Computed values

LAK on r2SCAN geometries gives MgZnO$_2$:Al (space group Pmc2₁) with Al substituting 12.5% of Mg, [Al_Mg] = 2.6×10²¹ cm⁻³ (chemically ordered alloy, periodic neutral impurities, r2SCAN lattice of the undoped host, spin-orbit coupling neglected) (remark: the same calculation in HSE06 missed its lab check) a theoretical doped-minus-undoped band gap difference using the host-like band edges of -0.053 eV.
r2SCAN+rVV10 predicts that a Si dangling bond (backed by two Si and one Ge, a model of the Pb1 centre) near the interface of SiO$_2$/Si$_{0.75}$Ge$_{0.25}$(001) interface with the Si$_{0.75}$Ge$_{0.25}$ strained to Si (1.0 Å into the Si0.75Ge0.25 from interface 1, total charge 0, reaction: Si-H + NH3 → Si-NH2 + H2) (remark: one path at one site in one model; the bonds that change differ from those named; an end point may not be fully relaxed; not checked against measurements) has an E$_a$,fwd of 1.86 eV, an activation energy of the reverse reaction of 1.71 eV and an energy of reaction (final minus initial state) of 0.15 eV.